{"formula": "amorphous In-Zn oxide (In:Zn = 1:1)", "case": "O atom (bonded to 4 Zn; 3.76 Å from the defect) at interstitial H (charge -1; as a hydroxyl; nearest metals Zn at 2.5 Å, In at 2.6 Å, In at 2.7 Å, Zn at 2.8 Å and In at 2.8 Å)", "xc": "LAK on r2SCAN geometries", "remark": "such values missed their lab check; a learned potential made the glass; it may ionize in a larger cell; metals trap two of the electrons, and in HSE06 such forms are almost never as stable as charge +1; includes a lasting rearrangement of the glass", "¹⁷O quadrupolar coupling constant C_Q [MHz]": -0.77}
{"formula": "polar orthorhombic (Pca21) ZrO2 with Ti on 6.25% of the cation sites", "case": "(111) film at -1% biaxial strain, one quasi-random Zr30Ti2O64 cell, uniform polarization reversal with the polar and spacer layers swapping roles", "xc": "DFT (LDA)", "remark": "the same calculation in r2SCAN+rVV10 missed its lab check; real films switch at far lower fields", "E_c (intrinsic, max. path slope, forward) [MV/cm]": 10.5, "homogeneous-switching coercive field from the path's steepest slope, backward [MV/cm]": 10.5}